Simulation summary

r2SCAN+U run on MnNaCs2F6 (space group C2/m), at 300 K finished: frequency at 50% cumulative lattice thermal conductivity = 36 cm-1, frequency at 90% cumulative lattice thermal conductivity = 102 cm-1
r²SCAN run on MgB7 (space group Imma), at 600 K finished: frequency at 50% cumulative lattice thermal conductivity = 258 cm-1, frequency at 90% cumulative lattice thermal conductivity = 604 cm-1
r²SCAN run on Ca3AsN (space group Pnma), at 300 K finished: frequency at 50% cumulative lattice thermal conductivity = 108 cm-1, frequency at 90% cumulative lattice thermal conductivity = 389 cm-1
r²SCAN run on alpha-Bi2O3 (space group P21/c), at 300 K finished: frequency at 50% cumulative lattice thermal conductivity = 35 cm-1, frequency at 90% cumulative lattice thermal conductivity = 167 cm-1
r²SCAN run on Ir3Nb (space group Pm-3m), at 300 K finished: frequency at 50% cumulative lattice thermal conductivity = 123 cm-1, frequency at 90% cumulative lattice thermal conductivity = 165 cm-1
r²SCAN run on orthorhombic CeSrO3, at 300 K finished: frequency at 50% cumulative lattice thermal conductivity = 47 cm-1, frequency at 90% cumulative lattice thermal conductivity = 189 cm-1
r2SCAN+rVV10 run on spinel Sc2MgTe4, at 300 K finished: frequency at 50% cumulative lattice thermal conductivity = 30 cm-1, frequency at 90% cumulative lattice thermal conductivity = 75 cm-1
r2SCAN+rVV10 run on ordered Ba0.25Ca0.75Se (space group P6_3/mmc), at 600 K finished: frequency at 50% cumulative lattice thermal conductivity = 70 cm-1, frequency at 90% cumulative lattice thermal conductivity = 123 cm-1
r2SCAN+U run on AlFeCoO4 (space group P4_122), at 600 K finished: frequency at 50% cumulative lattice thermal conductivity = 76 cm-1, frequency at 90% cumulative lattice thermal conductivity = 134 cm-1
r2SCAN+rVV10 run on HfGeS3 (space group Pnma), at 600 K finished: frequency at 50% cumulative lattice thermal conductivity = 56 cm-1, frequency at 90% cumulative lattice thermal conductivity = 116 cm-1
r²SCAN run on AlBa3O4 (space group Pnma), at 300 K finished: frequency at 50% cumulative lattice thermal conductivity = 38 cm-1, frequency at 90% cumulative lattice thermal conductivity = 117 cm-1
r²SCAN run on CdCeAsO (space group P4/nmm), at 300 K finished: frequency at 50% cumulative lattice thermal conductivity = 44 cm-1, frequency at 90% cumulative lattice thermal conductivity = 266 cm-1
r2SCAN+rVV10 run on ErSeI (space group Pmmn), at 600 K finished: frequency at 50% cumulative lattice thermal conductivity = 43 cm-1, frequency at 90% cumulative lattice thermal conductivity = 122 cm-1
r2SCAN+rVV10 run on AgBiO2 (space group P21/m), at 300 K finished: frequency at 50% cumulative lattice thermal conductivity = 34 cm-1, frequency at 90% cumulative lattice thermal conductivity = 131 cm-1
r2SCAN+U run on NiV(PO4)2 (space group P21/m), at 300 K finished: frequency at 50% cumulative lattice thermal conductivity = 73 cm-1, frequency at 90% cumulative lattice thermal conductivity = 154 cm-1
r²SCAN run on 6H-SiC (space group P63mc), at 300 K finished: frequency at 50% cumulative lattice thermal conductivity = 172 cm-1, frequency at 90% cumulative lattice thermal conductivity = 362 cm-1
r²SCAN run on AlB2-type ZrB2, at 600 K finished: frequency at 50% cumulative lattice thermal conductivity = 156 cm-1, frequency at 90% cumulative lattice thermal conductivity = 556 cm-1
r²SCAN run on Al4InCuS8 (space group R3m), at 600 K finished: frequency at 50% cumulative lattice thermal conductivity = 45 cm-1, frequency at 90% cumulative lattice thermal conductivity = 150 cm-1
r2SCAN+U run on SrCo2As2O8 (space group R-3), at 300 K finished: frequency at 50% cumulative lattice thermal conductivity = 135 cm-1, frequency at 90% cumulative lattice thermal conductivity = 377 cm-1
r²SCAN run on PbSrGeO4 (space group P2_12_12_1), at 300 K finished: frequency at 50% cumulative lattice thermal conductivity = 32 cm-1, frequency at 90% cumulative lattice thermal conductivity = 130 cm-1
r2SCAN+U+rVV10 run on Ti2CsCl7 (space group P2/c), at 600 K finished: frequency at 50% cumulative lattice thermal conductivity = 31 cm-1, frequency at 90% cumulative lattice thermal conductivity = 220 cm-1
r2SCAN+U run on FeCoCuF6 (space group P4_2nm), at 300 K finished: frequency at 50% cumulative lattice thermal conductivity = 77 cm-1, frequency at 90% cumulative lattice thermal conductivity = 200 cm-1
r²SCAN run on Al2MgSiN4 (space group I-42m), at 600 K finished: frequency at 50% cumulative lattice thermal conductivity = 178 cm-1, frequency at 90% cumulative lattice thermal conductivity = 397 cm-1
r2SCAN+rVV10 run on In2Te5 (space group I4/m), at 300 K finished: frequency at 50% cumulative lattice thermal conductivity = 28 cm-1, frequency at 90% cumulative lattice thermal conductivity = 65 cm-1
r2SCAN+U run on MnP2O8 (space group C2/c), at 300 K finished: frequency at 50% cumulative lattice thermal conductivity = 79 cm-1, frequency at 90% cumulative lattice thermal conductivity = 244 cm-1
r2SCAN+U run on NiSnTeO6 (space group P-31c), at 600 K finished: frequency at 50% cumulative lattice thermal conductivity = 80 cm-1, frequency at 90% cumulative lattice thermal conductivity = 193 cm-1
r²SCAN run on Ti2Rh (space group I4/mmm), at 600 K finished: frequency at 50% cumulative lattice thermal conductivity = 127 cm-1, frequency at 90% cumulative lattice thermal conductivity = 244 cm-1
r²SCAN run on IrGe (space group Pnma), at 600 K finished: frequency at 50% cumulative lattice thermal conductivity = 46 cm-1, frequency at 90% cumulative lattice thermal conductivity = 119 cm-1
r²SCAN run on LaBa2AsO6 (space group Fm-3m), at 600 K finished: frequency at 50% cumulative lattice thermal conductivity = 78 cm-1, frequency at 90% cumulative lattice thermal conductivity = 241 cm-1
r2SCAN+rVV10 run on SnBeAg2Se4 (space group I-42m), at 300 K finished: frequency at 50% cumulative lattice thermal conductivity = 37 cm-1, frequency at 90% cumulative lattice thermal conductivity = 81 cm-1
r2SCAN+rVV10 run on α-PtO2 (space group P-3m1), at 300 K finished: frequency at 50% cumulative lattice thermal conductivity = 140 cm-1, frequency at 90% cumulative lattice thermal conductivity = 212 cm-1
r²SCAN run on MgZnF4 (space group Pnc2), at 600 K finished: frequency at 50% cumulative lattice thermal conductivity = 77 cm-1, frequency at 90% cumulative lattice thermal conductivity = 234 cm-1